| crystal | space group | system | method | result |
|---|---|---|---|---|
| tetragonal WPd3 | I4/mmm | under 5 GPa | DFT-HSE06 | calculated band gap 0.00 eV |
| hexagonal Pd3Cu | P6_3/mmc | - | PET-MAD-S 1.6 (machine-learned potential) | elastic constant C44 31.14 GPa; Poisson's ratio (Hill average) 0.382; longitudinal speed of sound in a polycrystal 4.516 km/s; transverse speed of sound in a polycrystal 1.975 km/s; elastic Debye temperature 274.3 K |
| Ti3Mo2Pt | P4/mmm | - | optB88-vdW | density of states within about 0.2 eV of the Fermi level 1.026 states/eV per atom |
| ScTl2InCl6 | R3 | -1.5% uniaxial strain along [1-100] | DFT-PBEsol | lattice constant c 18.65 Å; density 4.250 g/cm³; mean distance to the nearest neighbour 2.664 Å; shortest distance from Tl to its first shell of neighbours 3.127 Å; longest distance from Tl to its first shell of neighbours 3.236 Å; mean transverse strain 0.798 % |
| orthorhombic Ba2SiO4 (dibarium silicate) | Fddd | in the unit cell of Sr2SiO4 | DFT-HSE06 | calculated smallest direct gap 6.077 eV |
| MoO3-II | P21/m | +4.5% biaxial strain in the (001) plane | rVV10 | energy relative to the unstrained cell 27.34 meV/atom; mean in-plane stress, positive in tension 6.793 GPa |
| CaIrRuGe2 | I-4m2 | - | DFT-r2SCAN | lattice constant a 4.216 Å; lattice constant c 10.12 Å; density 8.837 g/cm³; mean distance to the nearest neighbour 2.598 Å |
| tetragonal Ru2Ni3Ag | P4/mmm | - | MACE-MPA-0 (machine-learned potential) | formation energy 0.19 eV per atom |